At the LDA level, ZnGePAs in R3m (at 4 GPa) shows a volume of 19.6 Å³ per atom. According to PBEsol, L12 Fe<sub>3</sub>Ge (under uniaxial strain of -2% in the [111] direction) has a net magnetic moment of 1.55 μB per atom. In the lab, unstrained Fe3Ge (cubic L1_2 (ε1), Pm-3m) shows a saturation moment per atom of 1.65 μB (0 K). At the SevenNet-0 (machine-learned potential) level, K5H4Cl in Immm shows a formation energy of -0.53 eV per atom. At the PET-MAD-S 1.6 (machine-learned potential) level, CuGaSn in P4/nmm shows a bulk modulus of 73 GPa. At the HSE06 level, rhombohedral MnCaF<sub>6</sub> in R-3 shows a largest spin moment on one atom of 2.646 μB. According to HSE06+D3(BJ), LaBiO2I2 in P4mm has an elastic constant C13 of 22.63 GPa, an elastic constant C33 of 33.83 GPa, an elastic constant C44 of 19.37 GPa and a Poisson's ratio (Hill average) of 0.234. According to r2SCAN, triclinic Zn<sub>3</sub>MgCd<sub>2</sub>O<sub>6</sub> in P1 has a lowest optical phonon at the zone centre (negative if imaginary) of 66.31 cm⁻¹. At the r2SCAN level, Zn4SSeTe2 in Cm (-1.5% [010] uniaxial strain) (remark: without LO-TO splitting) shows a highest zone-center phonon frequency of 297 cm⁻¹. At the PBEsol level, half-Heusler PdZrGe shows a density of 7.937 g/cm³, a mean distance to the nearest neighbour of 2.638 Å, a lattice constant a of 6.093 Å and a mean distance from the Zr site to its 4 nearest neighbours of 2.638 Å. According to HSE06, orthorhombic CuRb<sub>2</sub>Br<sub>3</sub>Cl in Amm2 (cell parameters taken from Rb<sub>2</sub>AgBr<sub>3</sub>Cl) has a net magnetic moment of 0.14 μB per atom. According to LDA, Cs2HgSiSe4 in I-4 has a formation energy of -0.79 eV per atom. At the WC level, tetragonal AuZr<sub>2</sub>Hf in P4/mmm shows a volume of 20.6 Å³ per atom. According to HSEsol+SOC, rhombohedral ordered Sn<sub>0.125</sub>Ge<sub>0.125</sub>Si<sub>0.75</sub> in R3 has a density of states within about 0.2 eV of the Fermi level of 0.077 states/eV per atom. At the r2SCAN level, Sn2GeSi in P3m1 shows a lattice constant a of 4.246 Å, a lattice constant c of 7.156 Å, a density of 5.026 g/cm³, a mean distance to the nearest neighbour of 2.587 Å, a shortest distance from Sn to its first shell of neighbours of 2.599 Å and a longest distance from Sn to its first shell of neighbours of 2.735 Å. According to HSE12, orthorhombic gallium arsenide in Cmc2<sub>1</sub> has a computed band gap of 1.64 eV. Experimentally, GaAs (phase not stated) has a band gap of 1.42 eV (crystalline material). At the PBEsol level, monoclinic AgRh<sub>2</sub>La<sub>2</sub> in P2/m (biaxially strained by -2.4% in the (001) plane) (remark: doubtful: it relaxed to a cell whose proportions differ from the given one's by over 8%) shows a volume of 22.1 Å³ per atom. According to PET-OMAD-S (machine-learned potential), tetragonal CuSn<sub>2</sub>ZrN in P4/mmm has an elastic constant C11 of 110.8 GPa, an elastic constant C12 of 56.33 GPa, an elastic constant C13 of 56.37 GPa, an elastic constant C33 of 310.4 GPa and an elastic constant C44 of -21.15 GPa. According to r2SCAN, monoclinic PbNiCu<sub>2</sub>O<sub>4</sub> in P2/m (cell parameters taken from Cu<sub>2</sub>NiSnO<sub>4</sub>) has a largest spin moment on one atom of 1.638 μB. According to PET-OMat-S (machine-learned potential), rhombohedral Ag<sub>3</sub>Na<sub>3</sub>Sb<sub>2</sub> in R-3m has a volume of 26.4 Å³ per atom. At the PBEsol level, cubic spinel Zn2GeO4 in Fd-3m shows a mean electronic relative permittivity of 4.680, a long-wavelength refractive index (mean over directions) of 2.163 and a birefringence (extraordinary less ordinary index) of 0.000. In the lab, Zn2GeO4 (hexagonal, R-3) shows a refractive index of 1.802 (at 589 nm, along c). According to SevenNet-0 (machine-learned potential), hexagonal ZnV<sub>4</sub>C<sub>2</sub>Sb in P-6m2 has a formation energy of -0.37 eV per atom. At the HSE06 level, trigonal Zn<sub>3</sub>HgCd<sub>2</sub>S<sub>6</sub> in P3m1 shows a mean electron effective mass of 0.17 electron masses. At the PBEsol level, tetragonal InSrN in P4/nmm shows a volume of 20.3 Å³ per atom. At the MACE-MPA-0 (machine-learned potential) level, orthorhombic In<sub>2</sub>Rh in Cmc2<sub>1</sub> (under uniaxial strain of -3% in the [001] direction) (remark: without LO-TO splitting) shows a highest zone-center phonon frequency of 202 cm⁻¹.